| crystal | space group | method | remark | mixing enthalpy with respect to C2/c Cu3PtZn and C2/c Ru3PtZn [meV/atom] |
|---|---|---|---|---|
| CuRu5Pt2Zn2 | C2, no. 5 | DFT-HSE06 | doubtful: the cell and its end members may not have kept one structure | 111.8 |